LDA predicts that the polar Pca2₁ phase of Hf0.5Zr0.5O2 with 9.38 cat.% Y and 9.38 cat.% V (stress-free, one quasi-random Hf13Zr13Y3V3O64 cell, single domain, axis 1 the long one and 3 along the polarization as counted from fluorite) (remark: not checked against measurements; uncertain, as one strain is very soft) has a piezoelectric modulus d31 of -0.1 pm/V, a piezoelectric modulus d32 of -2.7 pm/V, a piezoelectric modulus d15 of -8.2 pm/V and a piezoelectric modulus d24 of 11.0 pm/V.
r2SCAN+rVV10 gives polar orthorhombic (Pca21) HfO2 with Na on 6.25% of the cation sites and compensating vacancies on 4.69% of the O sites (stress-free, one quasi-random Hf30Na2O61 cell, single domain, axis 1 the long one and 3 along the polarization as counted from fluorite) (remark: not checked against measurements) a piezoelectric modulus d31 of 6.0 pm/V, a piezoelectric modulus d32 of -4.8 pm/V, a piezoelectric modulus d15 of 4.1 pm/V and a piezoelectric modulus d24 of 12.0 pm/V.
LDA gives polar orthorhombic ZrO2 (space group Pca2_1) with 6.25% of the cations replaced by V and 3.12% of the anions replaced by N (stress-free, one quasi-random Zr30V2O62N2 cell, single domain, axis 1 the long one and 3 along the polarization as counted from fluorite) (remark: not checked against measurements) a piezoelectric modulus d31 of -7.8 pm/V, a piezoelectric modulus d32 of -4.7 pm/V, a piezoelectric modulus d15 of -10.3 pm/V and a piezoelectric modulus d24 of 6.6 pm/V.